Computed values

- Sr2GeTe4 [Ama2, #40], neutral tellurium vacancy (site 2 of 3), 28-atom host supercell, chemical potentials taken from the elemental phases: r²SCAN+SOC (remark: doubtful: it includes the strain energy of another functional's geometry) formation energy E_f 1.70 eV
- In4GaAl2As7 [R3m, #160], neutral antisite gallium on the indium sublattice (site 4 of 4), simulation box of 42 atoms: r²SCAN0 calculated largest eigenvalue gap in the neighborhood of the Fermi level 1.575 eV, calculated HOMO-LUMO energy gap ΔE_HL 1.575 eV
- CsKNaUCl6 [F-43m, #216]: PET-OMat-S+D3(BJ) (machine-learned potential) cell volume per atom 31.8 A^3/atom
- BaSrNCl [R3m, #160], neutral oxygen at an interstitial site, simulation box of 28 atoms: DD-r²SCANH calculated largest eigenvalue gap in the neighborhood of the Fermi level 3.133 eV, calculated HOMO-LUMO energy gap ΔE_HL 3.133 eV
- Cr4NiGaS8 [F-43m, #216], neutral antisite sulfur on the chromium sublattice, 28-atom host supercell, chemical potentials taken from the elemental phases: r2SCAN (remark: doubtful) formation energy E_f 4.16 eV
- ordered Ba1.5Ca0.5Mg [P4/mmm, #123], (101) slab, film thickness 8.2 Å: HSE06 electronic density of states near the Fermi level (within about 0.2 eV) 0.907 states/eV per atom
- ordered NbSnS3.5Se0.5 [P3m1, #156]: LDA electronic density of states near the Fermi level (within about 0.4 eV) 0.341 states/eV per atom
- La2TiZnBiAsO2 [I2_12_12_1, #24]: r²SCAN+D3(BJ) (remark: doubtful: it includes the strain energy of another functional's geometry) formation energy per atom -1.98 eV/atom